Computed values

formula, symmetry, method, R at λ = 450 nm [%], R at λ = 550 nm [%], R at λ = 633 nm [%], R at λ = 650 nm [%]
hexagonal IrPd₅, No. 187, r²SCAN, 66, 66, 69, 69
monoclinic Pd₇Zn₃, No. 12, r²SCAN, 58, 62, 64, 64
La2Os2Ge2C, C2/m, r²SCAN, 42, 43, 44, 44
orthorhombic MgPtZn, No. 74, r²SCAN, 52, 61, 66, 66
Mn2CoSi, Pmmm, r²SCAN, 48, 48, 47, 48
rhombohedral SrCa₂Pd₈Pt, No. 166, r²SCAN, 53, 60, 62, 62
orthorhombic Ba₂Pd₂Ge, No. 43, r²SCAN, 42, 47, 57, 57
tetragonal YCu₂Zn₄, No. 139, r²SCAN, 53, 53, 57, 58
Ba2Ga2As2P, C2/m, r2SCAN+rVV10, 39, 35, 39, 39
rhombohedral ScPd₂In₂, No. 166, r²SCAN, 43, 53, 56, 57
tetragonal BaCu₂Ge₂, No. 129, r²SCAN, 30, 44, 58, 59
tetragonal Ru₂HfSn, No. 123, r²SCAN, 45, 45, 45, 44